Simulation summary

crystal	case	method	remark	work function of the uncoated surface [eV]
bare Cu(100)	ordered monolayer of the alkyne C6H10 (R-C≡CH → RCC* + ½ H2, R = butyl), 5.26 molecules per nm², 2 per cell	optB88-vdW on rev-vdW-DF2 geometries	not checked against measurements; noisy by about 0.05 eV	4.83
clean Mo(110)	ordered monolayer of the carboxylic acid C3H6O2 (R-COOH → RCOO* + ½ H2, R = ethyl), 4.77 molecules per nm², 1 per cell	rev-vdW-DF2	not checked against measurements	4.85